Within r2SCAN shifted to the HSE06 gap, PbZr3O7 [P21/m] is found to have a direct-transition absorption onset at α = 1 × 10⁴ cm⁻¹ of 4.74 eV, a computed energy difference ΔE (absorption onset minus band gap) of 0.50 eV, a direct-transition absorption onset at α = 10 × 10⁴ cm⁻¹ of 5.19 eV, a direct contribution to the absorption coefficient at 589 nm of 0.00 per μm and a theoretical maximum power conversion efficiency of a 0.5 μm thick solar cell from direct absorption of 0.0 %.

Ag2MgF8 [P21/c, no. 14] was studied in r2SCAN shifted to the HSE06 gap, where its refractive index extrapolated to infinite wavelength equals 1.75, its optical dielectric constant equals 3.05, its RI at 589 nm equals 1.81, its long-wavelength refractive-index anisotropy equals 0.423, its optical birefringence at 589 nm equals 0.480 and its Abbe number Vd equals 15.

LaPdSn [P-62m] was studied in r2SCAN meta-GGA, where its density of states at the Fermi level with spin-orbit coupling equals 0.25 per eV per atom.

MgHfF6 [R-3, no. 148] was studied in r2SCAN meta-GGA, where its B0 equals 12 GPa.

Within r2SCAN meta-GGA, Pd2Ag3Au [Cmmm, no. 65] is found to have an absorption cross section per unit volume of a small sphere in water from 400 to 700 nm of 22 μm²/μm³ and an absorption cross section per unit volume of a small sphere in water from 700 to 1350 nm of 6.3 μm²/μm³.

Within r2SCAN meta-GGA, InZrSeS [R3m, no. 160] is found to have a free-carrier plasma frequency of 3.49 eV, a √⟨v_F²⟩ of 4.63 ×10⁵ m/s, a ρ·λ of 20.6 ×10⁻¹⁶ Ω m², a ħω_p,min of 1.81 eV, a max. plasma freq. of 4.07 eV and a product of bulk resistivity and mean free path (ρ0λ) along the optimal axis of 15.2 ×10⁻¹⁶ Ω m².

K4Na3AgCl8 [R-3m] was studied in r2SCAN+rVV10, where its basal-plane hole effective mass equals 9.1 m₀ and its hole effective mass along the c axis equals 21 m₀.

Within r2SCAN + spin-orbit coupling, C32H16GeI2N8 [P-1] is found to have a VB spin splitting of 0.00 meV, a linear-in-k valence-band spin-splitting parameter of 0.00 eV Å, a conduction band spin-splitting energy of 0.00 meV and a conduction-band spin-splitting coefficient α of 0.00 eV Å.